DFT results

| Formula | System | Functional | Remark | Vertical ionization energy [eV] | Adiabatic ionization energy [eV] | Vertical electron affinity [eV] | Adiabatic electron affinity [eV] |
|---|---|---|---|---|---|---|---|
| gaseous Ti(NMe2) | name: (dimethylamido)titanium | PBE0-D3(BJ)//ωB97X-D3(BJ) | not checked against measurements; a ground state's spin is unsure | 6.09 | 5.89 | 0.52 | 0.57 |